DFT results

We ran DFT (r2SCAN) on MgPbSn2Se4 (magnesium lead tin selenide) in #10 and found that its lattice constant a is 7.268 Å, its lattice constant b is 4.196 Å, its lattice constant c is 7.325 Å, its density is 6.176 g/cm³, its mean distance to the nearest neighbour is 2.914 Å and its β of the conventional cell is 109.2 °.
When Zr4Se2TeS5 in #8 is calculated with r2SCAN+rVV10, the lattice constant a is 12.42 Å, the lattice constant b is 7.473 Å, the lattice constant c is 8.816 Å, the density is 4.489 g/cm³, the mean distance to the nearest neighbour is 2.605 Å and the β of the conventional cell is 132.8 °.
We ran hybrid DFT (HSE06) on Sr3Al3Si2SbO14 in P321 (+0.75% biaxial strain in the (0001) plane) and found that its lattice constant a is 8.288 Å, its lattice constant c is 4.992 Å, its density is 4.170 g/cm³, its mean distance to the nearest neighbour is 1.812 Å, its shortest distance from Sb to its first shell of neighbours is 1.977 Å and its longest distance from Sb to its first shell of neighbours is 1.977 Å.
When Mn3GaVSe8 (manganese gallium vanadium selenide) in #160 is calculated with DFT-PBEsol (remark: doubtful), the lattice constant a is 7.138 Å, the lattice constant c is 16.87 Å, the density is 6.138 g/cm³ and the mean distance to the nearest neighbour is 2.383 Å.